Simulation summary

| Formula | Space group | System | Method | Remark | Result |
|---|---|---|---|---|---|
| hexagonal gallium mononitride | P6₃mc | B4 structure, fully relaxed (pure) shear in the (101̄0)[1̄21̄0] system | RPBE | - | true shear stress at a shear strain of 21% 17.0 GPa; true shear stress at a shear strain of 24.5% 18.1 GPa; true shear stress at a shear strain of 28% 18.6 GPa; true shear stress at a shear strain of 31.5% 18.4 GPa; true shear stress at a shear strain of 35% 17.1 GPa |
| amorphous 1:3:6 indium-gallium-zinc oxide | - | O atom (bonded to 1 In and 3 Zn; 3.94 Å from the defect) at interstitial H (charge +1; as a hydroxyl; nearest metals Zn at 2.4 Å, Zn at 2.5 Å, Zn at 2.5 Å, Zn at 2.6 Å and Ga at 2.8 Å) | r2SCAN meta-GGA | not checked against measurements; a learned potential made the glass; without the cell's charged background, about 0.2 eV higher per unit of positive charge; with the core hole its sign may differ | initial-state O 1s core-level binding energy shift relative to the O average in the defect-free film 0.39 eV; ΔEB(O 1s, initial state) with respect to the same site in the defect-free cell 0.15 eV |
| N-covered Al(111) at a coverage of 10.9 N atoms/nm², starting from the clean surface | - | reaction N(g) → N(surface), 0.83 nm² surface cell | r2SCAN+rVV10 | this method missed its lab check; a rebuilt layer, which a real surface needn't reach | cumulative average reaction energy up to this coverage, starting from zero -6.84 eV |
| an isolated pair of neutral P and Rh atoms | - | lowest electronic state found, relative to the separate atoms | scalar-relativistic Hartree-Fock | not checked against measurements | E_int at R = 1.1 Å 62.46 eV; E_int at R = 1.2 Å 38.61 eV; E_int at R = 1.3 Å 23.92 eV; E_int at R = 1.4 Å 14.81 eV; E_int at R = 1.5 Å 9.171 eV; E_int at R = 1.6 Å 5.716 eV |